Calculated properties

TiAl3-type Pd3In, biaxial ε∥ = +1%, (110) plane / hybrid DFT (HSE06) / frequency of the lowest Γ-point optical mode (negative values denote imaginary frequencies) 129.3 cm^-1
LaZnSi (space group P63/mmc) / HSE12s / frequency of the lowest Γ-point optical mode (negative values denote imaginary frequencies) 104.0 cm^-1
In3Al2P2Sb3 (space group R3m) / DFT (PBEsol) / frequency of the lowest Γ-point optical mode (negative values denote imaginary frequencies) 25.67 cm^-1
In2AuAg (space group Fm-3m) / DFT (PBEsol) / frequency of the lowest Γ-point optical mode (negative values denote imaginary frequencies) 60.28 cm^-1
Ca2LaCu (space group P4mm) / PET-OMat-S (machine-learned potential) / frequency of the lowest Γ-point optical mode (negative values denote imaginary frequencies) 71.64 cm^-1
CdAgRhH6 (space group F-43m) / DFT (PBEsol) / frequency of the lowest Γ-point optical mode (negative values denote imaginary frequencies) -422.5 cm^-1 / ε∞ (isotropic average) 7.192 / zero-frequency electronic refractive index (directional average) 2.682 / ne − no 0.000
Ni2AuSi (space group P4/mmm) / DFT (PBEsol) / frequency of the lowest Γ-point optical mode (negative values denote imaginary frequencies) 33.03 cm^-1
IrSnTe (space group P21/c), -4.5% biaxial strain in the (001) plane / PET-OMat-S (machine-learned potential) / frequency of the lowest Γ-point optical mode (negative values denote imaginary frequencies) 65.19 cm^-1